Computed values

revTPSS gives monoclinic InTl3K2Br6 (C2) (remark: doubtful: it includes the strain energy of another functional's geometry) a formation energy referenced to the Immm phases of KTl2Br3 and KIn2Br3 of 0.126 meV atom⁻¹.